First-principles data

tetragonal ZnAl₂HfN₄ (space group I4̄2m) by BEEF-vdW → lowest optical phonon at the zone centre (negative if imaginary) 162.9 cm⁻¹
tetragonal Sr₂NbO₄ (space group I4/mmm) by vdW-DF-cx → lowest optical phonon at the zone centre (negative if imaginary) 102.6 cm⁻¹
tetragonal Rh₂NiZn₄ (space group I4/mmm) by SevenNet-0 (machine-learned potential) → lowest optical phonon at the zone centre (negative if imaginary) 46.12 cm⁻¹
trigonal LaAl₂Si₂ (space group P3̄m1), +2% biaxial strain in the (0001) plane by PET-MAD-S 1.6 (machine-learned potential) → lowest optical phonon at the zone centre (negative if imaginary) 120.3 cm⁻¹
trigonal In₂Al₄P₃Sb₃ (space group P3m1), -2% biaxial strain in the (11-20) plane by MACE-MPA-0 (machine-learned potential) → lowest optical phonon at the zone centre (negative if imaginary) 24.61 cm⁻¹
cubic spinel CdIn₂O₄ by PBE0 → lowest optical phonon at the zone centre (negative if imaginary) 89.99 cm⁻¹
orthorhombic Ca₂CuO₃ (space group Immm), +0.5% uniaxial strain along [001] by PET-MAD-S 1.6 (machine-learned potential) → lowest optical phonon at the zone centre (negative if imaginary) 165.8 cm⁻¹
tetragonal MnCo₂Ga₃ (space group P4/mmm) by PET-OMat-S (machine-learned potential) → lowest optical phonon at the zone centre (negative if imaginary) 101.9 cm⁻¹
orthorhombic ordered Nb₀.₅Ta₀.₅Mo₂ (space group Cmm2) by PET-OMAD-S (machine-learned potential) → lowest optical phonon at the zone centre (negative if imaginary) 62.38 cm⁻¹
orthorhombic Nb₅Pd (space group Cmmm) by PBEsol → lowest optical phonon at the zone centre (negative if imaginary) 112.3 cm⁻¹
LuScV2O8 (space group I-4m2) by MACE-MPA-0 (machine-learned potential) → lowest optical phonon at the zone centre (negative if imaginary) 102.0 cm⁻¹
cubic Mo₃As (space group Pm3̄n) by HISS → lowest optical phonon at the zone centre (negative if imaginary) 111.0 cm⁻¹
orthorhombic MnCo₂Sn₃ (space group Cmmm), +2% biaxial strain in the (100) plane by PET-OMat-S (machine-learned potential) → lowest optical phonon at the zone centre (negative if imaginary) 74.12 cm⁻¹
tetragonal Ba₄PBiO (space group I4mm), +1.5% shear strain between [100] and [001] by PBEsol → lowest optical phonon at the zone centre (negative if imaginary) 25.38 cm⁻¹
NiAlAs (space group F-43m), on the lattice of NiAlP by r2SCAN → lowest optical phonon at the zone centre (negative if imaginary) 256.3 cm⁻¹
Al2PAs (space group P3m1), -2.4% biaxial strain in the (0001) plane by PET-OMAD-S (machine-learned potential) → lowest optical phonon at the zone centre (negative if imaginary) 74.03 cm⁻¹, mean lattice thermal conductivity at 300 K 40.64 W/(m K), lattice thermal conductivity across the c axis at 300 K 42.85 W/(m K), lattice thermal conductivity along the c axis at 300 K 36.22 W/(m K), mean lattice thermal conductivity at 300 K with a single isotope of each element 40.64 W/(m K)
rhombohedral K₂PbSe₂O₈ (space group R3̄m), -1.6% biaxial strain in the (11-20) plane by PBEsol → lowest optical phonon at the zone centre (negative if imaginary) -30.62 cm⁻¹, mean electronic relative permittivity 3.347, long-wavelength refractive index (mean over directions) 1.830
CuH2N (space group P-421m) by r²SCAN+D3(BJ) → lowest optical phonon at the zone centre (negative if imaginary) -297.3 cm⁻¹
half-Heusler HfPtGe, +2.4% uniaxial strain along [001] by LDA → lowest optical phonon at the zone centre (negative if imaginary) 167.0 cm⁻¹
HP-clinoenstatite MgSiO₃, -2.25% biaxial strain in the (001) plane by HSE06 → lowest optical phonon at the zone centre (negative if imaginary) 170.0 cm⁻¹
SrMgZnGa2 (space group I-4m2), -0.75% biaxial strain in the (110) plane by r2SCAN → lowest optical phonon at the zone centre (negative if imaginary) 94.72 cm⁻¹
tetragonal Li₂CdSnTe₄ (space group I4̄2m) by PET-OMat-S (machine-learned potential) → lowest optical phonon at the zone centre (negative if imaginary) 35.65 cm⁻¹
SrBeSbH (space group P3m1) by r2SCAN → lowest optical phonon at the zone centre (negative if imaginary) 121.4 cm⁻¹
trigonal In₂Ga₃AlP₆ (space group P3m1) by PET-MAD-S 1.6 (machine-learned potential) → lowest optical phonon at the zone centre (negative if imaginary) 40.13 cm⁻¹, mean lattice thermal conductivity at 300 K 34.63 W/(m K), lattice thermal conductivity across the c axis at 300 K 39.80 W/(m K), lattice thermal conductivity along the c axis at 300 K 24.30 W/(m K), mean lattice thermal conductivity at 300 K with a single isotope of each element 35.37 W/(m K)
orthorhombic HfV₂C (space group Cmmm) by PBEsol → lowest optical phonon at the zone centre (negative if imaginary) 156.0 cm⁻¹
tetragonal BaScAl (space group P4/nmm) by PBEsol → lowest optical phonon at the zone centre (negative if imaginary) 70.58 cm⁻¹
scheelite HfGeO₄, +2.4% uniaxial strain along [100] by r2SCAN → lowest optical phonon at the zone centre (negative if imaginary) 139.0 cm⁻¹, mean electronic relative permittivity 4.364, long-wavelength refractive index (mean over directions) 2.089
beta-MnB, -2% biaxial strain in the (100) plane by PBEsol → lowest optical phonon at the zone centre (negative if imaginary) 238.3 cm⁻¹
rhombohedral Li₂TaBiO₆ (space group R3) by PBEsol → lowest optical phonon at the zone centre (negative if imaginary) 155.5 cm⁻¹
rhombohedral BaZnInSn (space group R3m) by PBEsol → lowest optical phonon at the zone centre (negative if imaginary) 53.11 cm⁻¹, resistivity from phonons at 300 K (in the basal plane) 53.39 μΩ cm, resistivity from phonons at 300 K (along c) 87.55 μΩ cm, electron-phonon coupling constant λ 0.695, electrons' mean free path at 300 K 3.858 nm
L12 CrPd3 (space group Pm-3m), +6.75% shear strain between [110] and [001] by HSEsol (remark: not the ground state) → lowest optical phonon at the zone centre (negative if imaginary) 125.7 cm⁻¹
MgScPtRh (space group F-43m) by HISS → lowest optical phonon at the zone centre (negative if imaginary) 146.7 cm⁻¹